Simulation summary

crystal & space group & method & result \\
\hline
BaPdIn4 & Pmma & r²SCAN & states at the Fermi level per eV per atom of its element (Ba 5d) 0.31; states at the Fermi level per eV per atom of its element (Pd 4d) 0.17; states at the Fermi level per eV per atom of its element (In 5s) 0.093; states at the Fermi level per eV per atom of its element (In 5p) 0.24 \\
Al1 B1 Ta2 & #194 & r²SCAN & states at the Fermi level per eV per atom of its element (Ta 5d) 0.39; states at the Fermi level per eV per atom of its element (Al 3p) 0.10; states at the Fermi level per eV per atom of its element (B 2p) 0.031 \\
ThCr2Si2-type PrNi2As2 & #139 & r²SCAN & electrons per atom (filled shells, Pr 5d) 2.4; band centre from the Fermi level (filled shells, Pr 5d) -3.04 eV; electrons per atom (filled shells, Ni 3d) 8.9; band centre from the Fermi level (filled shells, Ni 3d) -2.11 eV; electrons per atom (filled shells, As 4s) 1.6; band centre from the Fermi level (filled shells, As 4s) -12.21 eV \\
Br2 Cl2 Ni1 Rb2 & #65 & r2SCAN+U+rVV10 & field gradient Vzz (Cl) 10.0 ×10²¹ V/m²; field gradient's asymmetry (Cl) 0.45; quadrupole coupling size (Cl) 19.8 MHz; highest NQR line (Cl) 10.2 MHz \\